CuSiAsS (R3m, No. 160)
functional: DFT (PBEsol)
extinction coefficient at 193 nm: 2.271

Cs4Ge2Cl4IBr3 (Amm2, No. 38)
functional: r2SCAN meta-GGA
remark: doubtful
extinction coefficient at 193 nm: 0.633

calcium wolframate (I41/a, No. 88)
functional: DFT (PBEsol)
remark: doubtful: two programs disagree under PBEsol
extinction coefficient at 193 nm: 0.926

beta-zinc molybdenum oxide
functional: DFT (PBEsol)
remark: doubtful: two programs disagree under PBEsol
extinction coefficient at 193 nm: 1.020

cupric molybdate (P4/nbm, No. 125)
functional: r2SCAN meta-GGA
remark: doubtful: two programs disagree under PBEsol
extinction coefficient at 193 nm: 1.415

NaScW2O8 (P-3m1, No. 164)
functional: HSE06 hybrid DFT
remark: doubtful: two programs disagree under PBEsol
extinction coefficient at 193 nm: 0.431

NaZrPO5 (C2/c, No. 15), (001) in-plane biaxial strain of +3.6%
functional: HSE06 hybrid DFT
remark: doubtful
extinction coefficient at 193 nm: 0.237

ditantalum pentoxide (C2/m, No. 12)
functional: HSE06 hybrid DFT
remark: doubtful: two programs disagree under PBEsol
extinction coefficient at 193 nm: 0.580

TlYbF3 (Pm-3m)
functional: DFT (PBEsol)
extinction coefficient at 193 nm: 0.895

SrHfN2O8 (P-3, No. 147)
functional: DFT (PBEsol)
extinction coefficient at 193 nm: 0.538

Cs4Pb2Cl4IBr3 (Amm2)
functional: MGGAC
remark: doubtful
extinction coefficient at 193 nm: 0.709

RbKNaAs (P63mc)
functional: DFT (PBEsol)
extinction coefficient at 193 nm: 0.643

CsIF6 (R-3)
functional: r2SCAN meta-GGA
remark: doubtful: two programs disagree under PBEsol
extinction coefficient at 193 nm: 0.000

Sc4FeCo (P4/mmm, No. 123)
functional: DFT (PBEsol)
remark: doubtful
extinction coefficient at 193 nm: 1.891

CaSnO2 (Pmmn, No. 59)
functional: rev-vdW-DF2
extinction coefficient at 193 nm: 1.295

ScB3N4 (P-43m), P-42m order
functional: B3PW91
remark: doubtful: a label or description may not fit the structure that was computed
extinction coefficient at 193 nm: 0.513

ordered Si0.5Ge0.5O2 (I-4, No. 82)
functional: r2SCAN meta-GGA
remark: doubtful: two programs disagree under PBEsol
extinction coefficient at 193 nm: 0.073

MgVO3 (Cmcm), -3% biaxial strain in the (010) plane
functional: r2SCAN meta-GGA
remark: doubtful: two programs disagree under PBEsol
extinction coefficient at 193 nm: 1.017

Ga5N3As2 (I4/mmm, No. 139)
functional: DFT (PBEsol)
remark: doubtful
extinction coefficient at 193 nm: 2.247

SrSbAsO6 (P-31c, No. 163)
functional: DFT (PBEsol)
extinction coefficient at 193 nm: 0.219
long-wavelength refractive index (mean over directions): 1.878
birefringence (extraordinary less ordinary index): -0.190

CaRhAs (P42/mmc)
functional: TPSS
extinction coefficient at 193 nm: 1.512

CuNbO3 (P21/c, No. 14)
functional: DFT (PBEsol)
extinction coefficient at 193 nm: 1.473

YInCO (P63mc, No. 186)
functional: DFT (PBEsol)
extinction coefficient at 193 nm: 1.929

cubic double perovskite strontium aluminum tantalate
functional: r2SCAN meta-GGA
remark: doubtful: two programs disagree under PBEsol
extinction coefficient at 193 nm: 0.827

Ga4Al4P5As3 (Pmm2), at 8 GPa
functional: r2SCAN meta-GGA
remark: doubtful
extinction coefficient at 193 nm: 3.006

wolframite indium orthotantalate (P2/c, No. 13), (010) in-plane biaxial strain of +2%
functional: r2SCAN meta-GGA
remark: doubtful: two programs disagree under PBEsol
extinction coefficient at 193 nm: 1.472

AuVO3 (R-3, No. 148)
functional: DFT (PBEsol)
extinction coefficient at 193 nm: 1.206

ordered Al2Te0.5Se2.5 (C2, No. 5)
functional: DFT (PBEsol)
extinction coefficient at 193 nm: 2.739

pyrochlore Lu2Pt2O7
functional: DFT (PBEsol)
remark: doubtful: two programs disagree under PBEsol
extinction coefficient at 193 nm: 1.236

Al2GeS (I-42d, No. 122)
functional: DFT (PBEsol)
extinction coefficient at 193 nm: 2.304

Zn2As2O7 (P-1)
functional: DFT (PBEsol)
extinction coefficient at 193 nm: 0.518

InSbSSe2 (P3m1, No. 156)
functional: rev-vdW-DF2
extinction coefficient at 193 nm: 1.586